First-principles data

r2SCAN+U shifted to the HSE06 gap predicts that Ba2MnSi2O7 (#136) has an absorption threshold for vertical transitions at α = 1 μm⁻¹ of 5.30 eV, a computed offset of the absorption onset above the band gap of 0.74 eV, an absorption threshold for vertical transitions at α = 10 μm⁻¹ of 6.83 eV, a 589 nm absorption coefficient due to k-conserving transitions of 0.00 per μm and a η_max of an ideal 0.5 μm thick solar cell (direct transitions only) of 0.0 %.
r2SCAN shifted to the HSE06 gap predicts that K3Sr2TaO6 (#12) has an absorption threshold for vertical transitions at α = 1 μm⁻¹ of 5.40 eV, a computed offset of the absorption onset above the band gap of 0.23 eV, an absorption threshold for vertical transitions at α = 10 μm⁻¹ of 5.69 eV, a 589 nm absorption coefficient due to k-conserving transitions of 0.00 per μm and a η_max of an ideal 0.5 μm thick solar cell (direct transitions only) of 0.0 %.